[PBEsol] intermetallic RhCu4Al5 (C2/m): elastic Debye temperature = 486.6 K